[HSE06-D3(BJ)//r²SCAN+rVV10 with a ωB97M-V cluster correction] Si(100)-(2×1) passivated with one F per dimer atom (two per dimer), etch step (*Ge)SiF3 + HF(g) → *GeH + SiF4(g) (HF breaking the last Si-Ge back bond; once the site has reacted with 2 F2; Ge in place of two of the site's Si neighbours), 1.18 nm² cell (remark: not checked against measurements): adsorption energy E_ads prior to reaction, with negative values for exothermic adsorption = -0.24 eV
[HSE06-D3(BJ)//r²SCAN+rVV10 with a ωB97M-V cluster correction] α-cristobalite SiO2(101) with 4.9 Si-CH3 per nm², etch step (*O)3Si(CH3) + H2O(g) → (*O)3Si(OH) + CH4(g) (H2O replacing CH3), 1.63 nm² cell (remark: not checked against measurements): adsorption energy ΔE_ads of the unreacted species (more negative = more strongly bound) = -0.33 eV, E(separated products) − E(separated reactants) = -1.14 eV, ΔE_rxn from isolated reactants to adsorbed products (before desorption) = -1.24 eV, desorption energy of the gas-phase product = 0.09 eV
[r²SCAN+rVV10] clean Si(001)-2x1, reaction SiHCl3(g) → SiCl3* + H* (dissociative adsorption; SiCl3 goes to the Ge atom and H to the Si atom) at neighbouring atoms of two dimers in one row (bare Si and bare Ge), 2.36 nm² cell (remark: not checked against measurements): E_ads of the unreacted molecule (negative = bound) = -0.40 eV